{"formula": "GaN", "case": "Al-N pair (Al_Ga–N_i), charge 0, spin 1/2, about C1 symmetry, nucleus: N with 1 N at 1.36 Å, 2 Ga at 1.89 to 1.95 Å and 1 Al at 2.15 Å, part of the defect, 1.36 Å from the atom with the most spin", "xc": "DFT-HSE06", "nitrogen-14 hyperfine interaction tensor eigenvalue closest to zero [MHz]": -7.86, "¹⁴N A-tensor eigenvalue of intermediate magnitude [MHz]": -8.74, "largest-magnitude principal component of the nitrogen-14 hyperfine interaction [MHz]": 36.0, "core contribution to A_iso(¹⁴N) [MHz]": -14.0}
{"formula": "beta-N4Si3", "case": "Si vacancy defect (VSi), charge -3, spin 1/2, about Cs symmetry, nucleus: N with 3 Si at 1.73 Å, 2.81 Å from the atom with the most spin", "xc": "DFT-HSE06", "nitrogen-14 hyperfine interaction tensor eigenvalue closest to zero [MHz]": 0.50, "¹⁴N A-tensor eigenvalue of intermediate magnitude [MHz]": 0.57, "largest-magnitude principal component of the nitrogen-14 hyperfine interaction [MHz]": 3.26, "core contribution to A_iso(¹⁴N) [MHz]": -0.71}
{"formula": "AlN", "case": "interstitial C (C_i), charge 0, spin 1, about Cs symmetry, nucleus: N with 4 Al at 1.88 to 1.92 Å, 2.9 Å from the atom with the most spin", "xc": "DFT-HSE06", "remark": "the ground state is unsure", "nitrogen-14 hyperfine interaction tensor eigenvalue closest to zero [MHz]": 6.60, "¹⁴N A-tensor eigenvalue of intermediate magnitude [MHz]": 6.64, "largest-magnitude principal component of the nitrogen-14 hyperfine interaction [MHz]": 10.0, "core contribution to A_iso(¹⁴N) [MHz]": -0.91}
{"formula": "sinoite (N2OSi2)", "case": "N-on-O antisite (NO), charge 0, spin 1/2, about Cs symmetry, nucleus: N with 3 Si at 1.72 Å, 2.65 Å from the atom with the most spin, mean of 2 alike", "xc": "DFT-HSE06", "nitrogen-14 hyperfine interaction tensor eigenvalue closest to zero [MHz]": 5.56, "¹⁴N A-tensor eigenvalue of intermediate magnitude [MHz]": 5.65, "largest-magnitude principal component of the nitrogen-14 hyperfine interaction [MHz]": 14.5, "core contribution to A_iso(¹⁴N) [MHz]": -2.69}
{"formula": "h-BN", "sg": "P6_3/mmc", "case": "vacancy-H pair (Vac_B–H_i), at the measured lattice, charge 0, spin 1, about C2v symmetry, nucleus: N with 3 B at 1.44 to 1.45 Å, 2.36 Å from the atom with the most spin, mean of 2 alike, the higher in isotropic coupling's size of 2 such", "xc": "DFT-HSE06", "nitrogen-14 hyperfine interaction tensor eigenvalue closest to zero [MHz]": 5.39, "¹⁴N A-tensor eigenvalue of intermediate magnitude [MHz]": 5.41, "largest-magnitude principal component of the nitrogen-14 hyperfine interaction [MHz]": 9.99, "core contribution to A_iso(¹⁴N) [MHz]": -1.30}
{"formula": "4H-SiC", "sg": "P63mc", "case": "interstitial H next to interstitial N, 4H polytype, charge +1, spin 1/2, about Cs symmetry, nucleus: N with 1 C at 1.35 Å and 2 Si at 1.75 to 1.77 Å, part of the defect and with the most spin", "xc": "DFT-HSE06", "nitrogen-14 hyperfine interaction tensor eigenvalue closest to zero [MHz]": -6.08, "¹⁴N A-tensor eigenvalue of intermediate magnitude [MHz]": -6.31, "largest-magnitude principal component of the nitrogen-14 hyperfine interaction [MHz]": 69.4, "core contribution to A_iso(¹⁴N) [MHz]": -25.2}